Computed values

When MoPrO4Br in P-1 is calculated with r2SCAN, the Bader volume averaged over Pr sites is 17.6 Å³, the Bader volume averaged over Mo sites is 11.0 Å³, the Bader volume averaged over O sites is 17.0 Å³ and the Bader volume averaged over Br sites is 38.2 Å³.
We ran r2SCAN on Cu2Ca3Ge2 in Pbcm and found that its per-atom electron population of the occupied Cu(3d) states is 9.8, its occupied Cu 3d band centre relative to E_F is -3.27 eV, its per-atom electron population of the occupied Ge(4s) states is 1.7, its occupied Ge 4s band centre relative to E_F is -8.51 eV, its per-atom electron population of the occupied Ge(4p) states is 4.2 and its occupied Ge 4p band centre relative to E_F is -2.25 eV.
We ran r²SCAN + spin-orbit coupling on GaLiNa2F6 in P2_1/c and found that its VB spin splitting is 0.00 meV, its valence-band linear Rashba/Dresselhaus spin-splitting coefficient is 0.00 eV Å, its conduction-band spin splitting is 0.00 meV and its conduction-band spin-splitting coefficient α is 0.00 eV Å.
We ran r2SCAN on AcCN2Br in P2_1/m and found that its density of states effective mass for electrons is 2.7 m0, its effective density of states in the conduction band at 300 K is 1.1e+20 per cm³, its energy of the next conduction band above the lowest one is 0.54 eV, its hole effective mass is 1.9 m0, its DOS effective mass m*_DOS (holes) is 2.9 m0 and its N_v at 300 K is 1.2e+20 per cm³.
We ran r²SCAN+rVV10 shifted to the HSE06 gap on BaCeAg2Cl8 in P-1 and found that its calculated absorption threshold measured from the band-gap energy is 0.13 eV, its energy at which direct absorption first reaches 10 per micrometre is 1.54 eV, its α at 589 nm (direct transitions only) is 13 per μm and its limiting efficiency of a 0.5-micrometre-thick solar cell based on the direct absorption spectrum is 29.5 %.
When C7H7NO3S in P-1 is calculated with r²SCAN+rVV10, the dE_g/dP is -111 meV/GPa, the calculated dE_g/d ln V is 1.54 eV, the calculated change in the smallest direct energy gap per unit volumetric strain is 1.42 eV and the bulk modulus is 13.9 GPa.
When Y3ScZn2 in P4/mmm is calculated with r2SCAN, the per-atom electron population of the occupied Y(4d) states is 2.4, the occupied Y 4d band centre relative to E_F is -1.38 eV, the per-atom electron population of the occupied Sc(3d) states is 1.7, the occupied Sc 3d band centre relative to E_F is -0.76 eV, the per-atom electron population of the occupied Zn(3d) states is 9.9 and the occupied Zn 3d band centre relative to E_F is -7.16 eV.
When Ag2CoY5 in Pbam is calculated with r2SCAN, the nearest-neighbour Y–Co distance is 2.60 angstrom and the nearest-neighbour Y–Ag distance is 2.93 angstrom.
We ran r²SCAN+rVV10 on Sr2SnSbSe5 in Cmc21 and found that its mean Bader effective charge Q_B of Sr is 1.54 e, its mean Bader effective charge Q_B of Sn is 1.06 e, its mean Bader effective charge Q_B of Sb is 0.92 e and its mean Bader effective charge Q_B of Se is -1.01 e.
When NiCa3Ba in Pmn2_1 is calculated with r²SCAN+rVV10, the ε″ (interband, 3 eV) is 3.6 and the ε″ (interband, 5 eV) is 1.9.
When C13H13FN2O3 in P-1 is calculated with r²SCAN+rVV10, the per-atom electron population of the occupied C(2p) states is 2.6, the band center ε_2p − E_VBM of occupied C states is -5.81 eV, the per-atom electron population of the occupied H(1s) states is 0.7, the band center ε_1s − E_VBM of occupied H states is -6.15 eV, the per-atom electron population of the occupied O(2p) states is 4.3 and the band center ε_2p − E_VBM of occupied O states is -4.84 eV.
When Rh8CaSr3 in R3m is calculated with r2SCAN, the μ_0M is 0.12 T and the Fermi-level spin polarization is -33 %.
When In2Sc2La2O in I4/mmm is calculated with r2SCAN, the stiffness matrix element C11 is 118 GPa, the stiffness matrix element C12 is 55.1 GPa, the stiffness matrix element C13 is 29.3 GPa, the stiffness matrix element C33 is 101 GPa, the stiffness matrix element C44 is 30.7 GPa and the stiffness matrix element C66 is 79.6 GPa.
We ran r2SCAN on Al9Pt2La in I4_1/amd and found that its La 5d partial density of states at the Fermi level per eV per La atom is 0.46, its La 4f partial density of states at the Fermi level per eV per La atom is 0.15, its Pt 5d partial density of states at the Fermi level per eV per Pt atom is 0.12 and its Al 3p partial density of states at the Fermi level per eV per Al atom is 0.17.
When Na4CrNp3N8 in C2/m is calculated with r2SCAN, the volume is 13.6 A^3/atom.
When Cu3Rh2Sr2 in C2/m is calculated with r2SCAN, the per-atom electron population of the occupied Rh(4d) states is 8.8, the occupied Rh 4d band centre relative to E_F is -1.99 eV, the per-atom electron population of the occupied Cu(3d) states is 9.8 and the occupied Cu 3d band centre relative to E_F is -2.73 eV.